First-principles data

DFT-r2SCAN predicts that α-Ga2O3 (+3% (10-10) biaxial strain) has a ΔE vs. the undeformed cell of 20.24 meV per atom and an average in-plane stress (tensile positive) of 10.91 GPa.
vdW-DF-cx gives Li2AlIrO4 in P2/m, monoclinic (+2% equibiaxial strain in (100), other strain components zero) a ΔE vs. the undeformed cell of 9.132 meV per atom and an average in-plane stress (tensile positive) of 7.752 GPa.
DFT-r2SCAN predicts that MgZn5Te6 in P3m1, trigonal (+1.6% (10-10) biaxial strain) has a ΔE vs. the undeformed cell of 4.059 meV per atom and an average in-plane stress (tensile positive) of 1.361 GPa.
DFT-PBEsol gives ScZn2SbO6 in R3, rhombohedral (ε_[0001] = +3.6%, uniaxial) a ΔE vs. the undeformed cell of 8.383 meV per atom and a σ_uniaxial (tensile > 0) of 6.819 GPa.
PBEsol+D3(BJ) gives GaAlSeS in P3m1, trigonal (-1% (0001) biaxial strain) a ΔE vs. the undeformed cell of 1.841 meV per atom and an average in-plane stress (tensile positive) of -1.297 GPa.
DFT-PBEsol gives ZnSe in P3m1, trigonal (+1% (0001) biaxial strain) a ΔE vs. the undeformed cell of 1.799 meV per atom and an average in-plane stress (tensile positive) of 1.273 GPa.
DFT-PBEsol gives GaAl2N3 in P3m1 (-1% biaxial strain in the (0001) plane) a ΔE vs. the undeformed cell of 3.508 meV per atom and an average in-plane stress (tensile positive) of -4.918 GPa.
Tersoff (force field) gives ZnO (shear strain of +1.8% between the [1-100] and [11-20] directions) a ΔE vs. the undeformed cell of 0.559 meV per atom and a tangential stress of 0.826 GPa.
DFT-r2SCAN gives TaNi5 in P-62m, hexagonal (ε_[0001] = -4.5%, uniaxial) a ΔE vs. the undeformed cell of 23.36 meV per atom and a σ_uniaxial (tensile > 0) of -14.51 GPa.
DFT-r2SCAN gives Ga4As2BiP in I-4 (+1.6% biaxial strain in the (110) plane) a ΔE vs. the undeformed cell of 5.458 meV per atom and an average in-plane stress (tensile positive) of 2.219 GPa.
DFT-PBEsol gives Sc2Se3 in Pnma, orthorhombic (+3% (001) biaxial strain) a ΔE vs. the undeformed cell of 15.53 meV per atom and an average in-plane stress (tensile positive) of 3.876 GPa.
DFT-r2SCAN gives MgGa2GeN4 in I-42m, tetragonal (uniaxial ε_[001] = -1.5%, ε_⊥ = 0) a ΔE vs. the undeformed cell of 1.971 meV per atom and a σ_uniaxial (tensile > 0) of -3.661 GPa.
MACE-MPA-0 (machine-learned potential) gives In3SbSe2 in I4/mmm, tetragonal (ε_[110] = +1.6%, uniaxial) a ΔE vs. the undeformed cell of 1.479 meV per atom and a σ_uniaxial (tensile > 0) of 1.068 GPa.
DFT (LDA) predicts that CdHgS2 in P3m1, trigonal (-1.2% (0001) biaxial strain) has a ΔE vs. the undeformed cell of 2.421 meV per atom and an average in-plane stress (tensile positive) of -1.220 GPa.
MACE-MPA-0 (machine-learned potential) predicts that MgHg3S2Te2 in R3m, rhombohedral (+2% equibiaxial strain in (0001), other strain components zero) has a ΔE vs. the undeformed cell of 7.304 meV per atom and an average in-plane stress (tensile positive) of 1.779 GPa.
CHGNet 0.3.0 (machine-learned potential) gives Hf3CO2 in Immm (-1% biaxial strain in the (001) plane) a ΔE vs. the undeformed cell of 2.696 meV per atom and an average in-plane stress (tensile positive) of -3.497 GPa.
PET-OMat-S (machine-learned potential) predicts that FeAlGe in P4/nmm, tetragonal (shear strain of +4.5% between the [110] and [001] directions) has a ΔE vs. the undeformed cell of 5.402 meV per atom and a tangential stress of 2.677 GPa.
DFT-r2SCAN gives CdCN2 in R-3m, rhombohedral (ε_[11-20] = +1.5%, uniaxial) a ΔE vs. the undeformed cell of 0.748 meV per atom and a σ_uniaxial (tensile > 0) of 1.203 GPa.
PET-OMAD-S (machine-learned potential) predicts that In5As2Sb3 in R3m (+0.75% biaxial strain in the (11-20) plane) has a ΔE vs. the undeformed cell of 0.972 meV per atom and an average in-plane stress (tensile positive) of 0.639 GPa.
DFT-r2SCAN predicts that Cs2SeI4 in I4/mmm, tetragonal (+1.2% (001) biaxial strain) has a ΔE vs. the undeformed cell of 0.561 meV per atom and an average in-plane stress (tensile positive) of 0.135 GPa.
rigid-ion Morse (force field) predicts that Mg3ZnO4 in R-3m, rhombohedral (ε_[0001] = -0.5%, uniaxial) has a ΔE vs. the undeformed cell of 0.201 meV per atom and a σ_uniaxial (tensile > 0) of -1.364 GPa.
DFT-r2SCAN gives Rb2HOBr in P21/m (+1% uniaxial strain along [001]) a ΔE vs. the undeformed cell of 0.186 meV per atom and a σ_uniaxial (tensile > 0) of 0.227 GPa.
rigid-ion Morse (force field) predicts that CaZrGeO5 in C2/c (+1.6% biaxial strain in the (001) plane, other dimensions held) has a ΔE vs. the undeformed cell of 6.231 meV per atom and an average in-plane stress (tensile positive) of 4.379 GPa.
MACE-MPA-0 (machine-learned potential) gives MgHgSn2P4 in I-4, tetragonal (ε_[001] = -0.8%, uniaxial) a ΔE vs. the undeformed cell of 0.193 meV per atom and a σ_uniaxial (tensile > 0) of -0.307 GPa.
DFT-PBEsol predicts that spinel CdIn2O4 in Fd-3m, cubic (-1.2% (111) biaxial strain) has a ΔE vs. the undeformed cell of 2.927 meV per atom and an average in-plane stress (tensile positive) of -2.844 GPa.
DFT-r2SCAN predicts that Ba4SrO5 in I4/m, tetragonal (shear strain of +1.12% between the [110] and [001] directions) has a ΔE vs. the undeformed cell of 0.296 meV per atom and a tangential stress of 0.414 GPa.
DFT-r2SCAN predicts that ZrIrSb in F-43m (-1.2% biaxial strain in the (001) plane) has a ΔE vs. the undeformed cell of 5.373 meV per atom and an average in-plane stress (tensile positive) of -3.402 GPa.
MACE-MPA-0 (machine-learned potential) gives MoMnFeAl in P4mm, tetragonal (+1.2% (100) biaxial strain) a ΔE vs. the undeformed cell of 2.932 meV per atom and an average in-plane stress (tensile positive) of 3.049 GPa.
DFT-PBEsol gives CoIr3Sb4Te4 in R3, rhombohedral (+1.2% (0001) biaxial strain) a ΔE vs. the undeformed cell of 4.561 meV per atom and an average in-plane stress (tensile positive) of 2.787 GPa.
DFT-PBEsol gives ScGaAl2N4 in Pm, monoclinic (-1.5% (100) biaxial strain) a ΔE vs. the undeformed cell of 5.597 meV per atom and an average in-plane stress (tensile positive) of -5.234 GPa.
EAM (force field) gives B2 AuMg in Pm-3m, cubic (+1.5% (001) biaxial strain) a ΔE vs. the undeformed cell of -1.373 meV per atom and an average in-plane stress (tensile positive) of -0.729 GPa.
rVV10 predicts that Sn4TiS4Se6 in P3m1, trigonal (+0.75% (0001) biaxial strain) has a ΔE vs. the undeformed cell of 1.002 meV per atom and an average in-plane stress (tensile positive) of 0.848 GPa.